Computed values

Calculations on an O atom (neighbours Ga at 1.86 Å (which has 4 O), Zn at 1.91 Å (4 O), Ga at 1.93 Å (5 O); 2.43 Å from the defect) at interstitial H (charge 0; as H on metal; nearest metals Zn at 1.8 Å, Zn at 2.4 Å, Ga at 2.4 Å, In at 2.5 Å and In at 2.9 Å) in InGaZnO4 (amorphous) with r²SCAN (remark: a learned potential made the glass; this form is never the stable one in HSE06) yield a s-like net spin within the atom's PAW radius of 0.003 electrons and a p-electron spin moment of the atom within its PAW sphere of 0.080 electrons.